Calculated properties

Calculations on the (0 0 1) face of In2MoO6 in P4_2/mnm (film thickness 19.3 Å) with r2SCAN yield a conduction band minimum below the vacuum level of 3.35 eV. With HSE06@PBE, we obtain for the (010) surface of GaAl4P4As in Cm (3.9 Å film) a conduction band minimum below the vacuum level of 3.43 eV.